formula	space group	theory	result
PbInI3	R-3	r2SCAN+rVV10	EFG V_zz (Pb) -0.48 ×10²¹ V/m²; asymmetry parameter η of the Pb EFG tensor 0.00; EFG V_zz (In) -0.51 ×10²¹ V/m²; asymmetry parameter η of the In EFG tensor 0.00; size of the In NMR quadrupolar coupling C_Q 9.54 MHz; frequency of the uppermost In NQR line 1.59 MHz
Ti2VAl	Cmcm	r2SCAN	EFG V_zz (Ti) -1.58 ×10²¹ V/m²; asymmetry parameter η of the Ti EFG tensor 0.32; size of the Ti NMR quadrupolar coupling C_Q 9.42 MHz; frequency of the uppermost Ti NQR line 2.00 MHz; EFG V_zz (V) -0.21 ×10²¹ V/m²; asymmetry parameter η of the V EFG tensor 0.44
Hf3AuCN	P-3m1	r2SCAN	EFG V_zz (C) 0.28 ×10²¹ V/m²; asymmetry parameter η of the C EFG tensor 0.00; EFG V_zz (N) -0.60 ×10²¹ V/m²; asymmetry parameter η of the N EFG tensor 0.00; size of the N NMR quadrupolar coupling C_Q 0.294 MHz; frequency of the uppermost N NQR line 0.221 MHz
beta-Ba3Y(BO3)3	-	r2SCAN	EFG V_zz (Ba) -7.60 ×10²¹ V/m²; asymmetry parameter η of the Ba EFG tensor 0.58; size of the Ba NMR quadrupolar coupling C_Q 43.4 MHz; frequency of the uppermost Ba NQR line 22.9 MHz; EFG V_zz (B) 2.65 ×10²¹ V/m²; asymmetry parameter η of the B EFG tensor 0.15